DFT results

LiLa2FeO6 (R-3), P_{Fe}, sublattice concentration 1/4; DFT (r2SCAN) (remark: not the ground state); substitution energy -3.41 eV
Hf5Sn4 (P6_3/mcm), Bi_{Sn} (8-fold site), sublattice concentration 1/16; hybrid DFT (HSE06) (remark: doubtful: it includes the strain energy of another functional's geometry); substitution energy 0.57 eV
CdHgZnS3 (Pmm2), Ga_{Zn} (site 2 of 2), sublattice concentration 1/4; hybrid DFT (HSE06) (remark: doubtful: it includes the strain energy of another functional's geometry); substitution energy 1.19 eV
RuPtAl2 (P4/mmm), Ni_{Pt}, sublattice concentration 1/8; DFT (r2SCAN); substitution energy 0.92 eV
Bi2Sb2Ga2Te9, Ge_{Sb} in a sheet, sublattice concentration 1/4; DFT (LDA) (remark: doubtful: it includes the strain energy of another functional's geometry); substitution energy 0.75 eV
CrPt9Ga2 (P4/mmm), Si substituting for Ga, 1 in 8; DFT-PBEsol; substitution energy 0.18 eV
A15 Mo3Si (Pm-3n), Cu substituting for Si, 1 in 8; MACE-MPA-0 (machine-learned potential); substitution energy 1.53 eV
cubic WO3, Ag_{W}, sublattice concentration 1/8; MS1; substitution energy 12.53 eV
Co3Ni3Si4 (Pmm2), Au_{Ni} (next to 2 Co, 3 Ni and 6 Si), sublattice concentration 1/12; DFT-PBEsol; substitution energy 0.95 eV
D0a NbPt3, Pd_{Pt} (site 2 of 2), sublattice concentration 1/24; DFT-PBEsol; substitution energy 0.22 eV
MgMo3S4 (P-1), Sc_{Mg}, sublattice concentration 1/4; DFT (LDA) (remark: doubtful: it includes the strain energy of another functional's geometry); substitution energy -0.96 eV
WMoRuNi (Pmm2), Fe_{Mo}, sublattice concentration 1/8; MACE-MPA-0 (machine-learned potential); substitution energy 0.23 eV
ordered In0.25Ga0.375Al0.375Sb (P1), As_{Sb} (site 6 of 8), sublattice concentration 1/16; hybrid DFT (HSE06) (remark: doubtful: it includes the strain energy of another functional's geometry); substitution energy -0.21 eV
Nb3Sb2Te5 (I-43m), Pb_{Sb}, sublattice concentration 1/8; DFT-PBEsol; substitution energy 1.12 eV
ZrNb3CN3 (P3m1), P substituting for N (site 1 of 3), 1 in 12; DFT (r2SCAN); substitution energy 2.98 eV
SrBi2Al2O7 (R32), Pb substituting for Bi, 1 in 8; hybrid DFT (HSE06); substitution energy 1.72 eV
A15 Ti3Au, Pb_{Au}, sublattice concentration 1/8; DFT (LDA) (remark: doubtful: it includes the strain energy of another functional's geometry); substitution energy 0.96 eV
ordered V3Sn0.25Ge0.75 (Pmmm), Al_{Ge} (site 2 of 2), sublattice concentration 1/6; DFT (r2SCAN); substitution energy 0.83 eV
La3Y2Se6 (C2/m), S substituting for Se (next to 3 Y), 1 in 18; PET-OMAD-S (machine-learned potential) (remark: doubtful: it includes the strain energy of another functional's geometry); substitution energy -0.37 eV
ordered W0.8Mo0.2C (P-6m2), Nb_{W} (site 1 of 2), sublattice concentration 1/16; MACE-MPA-0 (machine-learned potential); substitution energy -0.03 eV
Ga4SnSb2Te (I-42m), As_{Te}, sublattice concentration 1/4; DFT (r2SCAN); substitution energy 0.33 eV
Cd3Zn4Se7 (R3), Cu_{Cd}, sublattice concentration 1/6; DFT (LDA) (remark: doubtful: it includes the strain energy of another functional's geometry); substitution energy 1.31 eV
MgAlB4 (P6/mmm), Ag_{Mg}, sublattice concentration 1/4; DFT-PBEsol; substitution energy 1.92 eV
Pd3B (Pnma), Au_{Pd} (14-fold site), sublattice concentration 1/24; PET-OMat-S (machine-learned potential); substitution energy 0.52 eV